- YHfGe (P4/nmm, #129): r2SCAN meta-GGA resistivity from phonons at 300 K (in the basal plane) 39.87 μΩ cm, resistivity from phonons at 300 K (along c) 143.7 μΩ cm, electron-phonon coupling constant λ 0.371, electrons' mean free path at 300 K 4.522 nm
- LaScSe2 (R3m, #160), fixed YScSe2 cell: r2SCAN meta-GGA resistivity from phonons at 300 K (in the basal plane) 25.36 μΩ cm, resistivity from phonons at 300 K (along c) 49.91 μΩ cm, electron-phonon coupling constant λ 0.148, electrons' mean free path at 300 K 12.65 nm